Y2Cu7In3 in P2/m; r²SCAN; unscreened free-electron (Drude) plasma energy 4.98 eV; minimum unscreened ħω_p over polarizations 4.46 eV; energy of the lowest plasmon mode 12.55 eV; −ε_1/ε_2 at 633 nm 0.59; absorptance averaged over the solar spectrum in the opaque limit 34 %; light transmittance τ_v of a 10 nm layer 40 %
CaMgAg4In2 in R-3m; r²SCAN; unscreened free-electron (Drude) plasma energy 6.26 eV; minimum unscreened ħω_p over polarizations 5.96 eV; energy of the lowest plasmon mode 10.34 eV; −ε_1/ε_2 at 633 nm 0.75; absorptance averaged over the solar spectrum in the opaque limit 27 %; light transmittance τ_v of a 10 nm layer 26 %
SrTaTeO6 in P-31c; r²SCAN; unscreened free-electron (Drude) plasma energy 1.49 eV; minimum unscreened ħω_p over polarizations 0.36 eV; energy of the lowest plasmon mode 0.77 eV; interband transition threshold 2.26 eV; width of the transparent window on the high-energy side of the plasmon 1.48 eV; absorptance averaged over the solar spectrum in the opaque limit 83 %
RhP in Pnma; r²SCAN; unscreened free-electron (Drude) plasma energy 3.38 eV; minimum unscreened ħω_p over polarizations 2.72 eV; energy of the lowest plasmon mode 21.89 eV; absorptance averaged over the solar spectrum in the opaque limit 53 %; light transmittance τ_v of a 10 nm layer 26 %; hyperbolic window width 0.00 eV
La₃Pt₂Zn₄ in C2/m, monoclinic; r²SCAN; unscreened free-electron (Drude) plasma energy 3.97 eV; minimum unscreened ħω_p over polarizations 3.45 eV; energy of the lowest plasmon mode 12.05 eV; −ε_1/ε_2 at 633 nm 1.1; absorptance averaged over the solar spectrum in the opaque limit 33 %; light transmittance τ_v of a 10 nm layer 42 %
Ag2GaSn in P4/mmm; r²SCAN; unscreened free-electron (Drude) plasma energy 9.01 eV; minimum unscreened ħω_p over polarizations 8.20 eV; energy of the lowest plasmon mode 12.75 eV; −ε_1/ε_2 at 633 nm 1.2; absorptance averaged over the solar spectrum in the opaque limit 19 %; light transmittance τ_v of a 10 nm layer 23 %
NiCuZn5 in P4/mmm; r²SCAN; unscreened free-electron (Drude) plasma energy 8.17 eV; minimum unscreened ħω_p over polarizations 7.80 eV; energy of the lowest plasmon mode 12.57 eV; −ε_1/ε_2 at 633 nm 1.3; absorptance averaged over the solar spectrum in the opaque limit 23 %; light transmittance τ_v of a 10 nm layer 35 %
BaInGe in P6₃/mmc, hexagonal; r²SCAN; unscreened free-electron (Drude) plasma energy 2.50 eV; minimum unscreened ħω_p over polarizations 2.32 eV; energy of the lowest plasmon mode 10.83 eV; absorptance averaged over the solar spectrum in the opaque limit 55 %; light transmittance τ_v of a 10 nm layer 26 %; hyperbolic window width 0.00 eV
HfAu₄ in I4/m, tetragonal; r²SCAN; unscreened free-electron (Drude) plasma energy 3.79 eV; minimum unscreened ħω_p over polarizations 3.61 eV; energy of the lowest plasmon mode 11.89 eV; −ε_1/ε_2 at 633 nm 0.11; absorptance averaged over the solar spectrum in the opaque limit 44 %; light transmittance τ_v of a 10 nm layer 20 %
ScHfRhCu in F-43m, cubic; r²SCAN; unscreened free-electron (Drude) plasma energy 4.99 eV; energy of the lowest plasmon mode 13.18 eV; −ε_1/ε_2 at 633 nm 0.12; absorptance averaged over the solar spectrum in the opaque limit 42 %; light transmittance τ_v of a 10 nm layer 43 %; avg. Im ε_inter for λ from 800 to 2500 nm 35
ordered LaPd₂In₀.₅Al₁.₅ in P-4m2, tetragonal; r²SCAN; unscreened free-electron (Drude) plasma energy 4.29 eV; minimum unscreened ħω_p over polarizations 2.77 eV; energy of the lowest plasmon mode 11.99 eV; −ε_1/ε_2 at 633 nm 0.86; absorptance averaged over the solar spectrum in the opaque limit 34 %; light transmittance τ_v of a 10 nm layer 39 %
Ir₃Ga in I4/mmm, tetragonal; r²SCAN; unscreened free-electron (Drude) plasma energy 3.30 eV; minimum unscreened ħω_p over polarizations 2.40 eV; energy of the lowest plasmon mode 15.35 eV; absorptance averaged over the solar spectrum in the opaque limit 38 %; light transmittance τ_v of a 10 nm layer 11 %; hyperbolic window width 0.00 eV